Calculated properties

Formula; Symmetry; System; Functional; Remark; Result
o-HfO2; Pca21; defect pair of a substitutional Y impurity at the Hf site and a substitutional F impurity at the O site, charge -1, spin 1/2, on the O site with 3 Hf at a mean 2.10 Å, about C1 symmetry, nucleus: O with 4 Hf at 2.12 to 2.21 Å, 2.13 Å from the atom with the most spin; PBEsol on HSE06 geometries; "this charge is never the stable one; the electron may be partly the host's own"; "¹⁷O isotropic hyperfine coupling constant -5.85 MHz; ¹⁷O dipolar hyperfine coupling T (A∥ = a_iso + 2T) -6.61 MHz; quadrupolar coupling constant χ of oxygen-17 0.82 MHz; spin-up minus spin-down electron count in the atom's Voronoi cell 0.088 electrons"
corundum (Al2O3); -; defect pair of a substitutional Ge impurity at the Al site and a substitutional F impurity at the O site, charge -1, spin 1/2, about C1 symmetry, nucleus: O with 4 Al at 1.87 to 1.98 Å, 2.89 Å from the atom with the most spin; r2SCAN on HSE06 geometries; "this charge is never the stable one; in a test radical the isotropic part was over 25% off the all-electron value"; "¹⁷O isotropic hyperfine coupling constant -68.4 MHz; ¹⁷O dipolar hyperfine coupling T (A∥ = a_iso + 2T) -5.93 MHz"
monoclinic ZrO2; P21/c; defect pair of a substitutional Ta impurity at the Zr site and a substitutional La impurity at the Zr site, charge -1, spin 1/2, about C1 symmetry, nucleus: O with 1 Ta at 2.04 Å and 2 Zr at 2.10 to 2.15 Å, 2.04 Å from the atom with the most spin; HSE; -; "¹⁷O isotropic hyperfine coupling constant 3.88 MHz; ¹⁷O dipolar hyperfine coupling T (A∥ = a_iso + 2T) -2.91 MHz; quadrupolar coupling constant χ of oxygen-17 -1.77 MHz; electric field gradient asymmetry parameter 0.72; spin-up minus spin-down electron count in the atom's Voronoi cell 0.031 electrons; l = 0 projected spin population in the atom's PAW sphere -0.001 electrons"
ordered Hf0.5Zr0.5O2; Pc; defect pair of a substitutional N impurity at the O site and a substitutional N impurity at the O site, polar orthorhombic phase, Hf and Zr in alternate (001) planes, charge -1, spin 1/2, on the O site with 2 Hf and 1 Zr at a mean 2.11 Å and the O site with 2 Hf and 2 Zr at a mean 2.19 Å, about C1 symmetry, nucleus: O with 2 Zr at 2.14 to 2.26 Å and 2 Hf at 2.15 to 2.25 Å, 2.79 Å from the atom with the most spin; DD-PBE0 on HSE06 geometries; this charge is never the stable one; "¹⁷O isotropic hyperfine coupling constant -10.9 MHz; ¹⁷O dipolar hyperfine coupling T (A∥ = a_iso + 2T) -4.27 MHz; quadrupolar coupling constant χ of oxygen-17 -1.53 MHz; spin-up minus spin-down electron count in the atom's Voronoi cell 0.025 electrons"